Calculated properties

cubic SrCa (Pm3̄m)
functional: PBE
density: 2.22 g/cm³
energy above competing phases: 26 meV/atom
cohesive energy: 1.73 eV/atom
states at Fermi level: 1.64 per eV per atom

BiTeBr (Pnma)
functional: r²SCAN+D4
density: 6.75 g/cm³
energy above competing phases: 32 meV/atom
experimental value: BiTeBr (P3m1): density = 6.65 g/cm³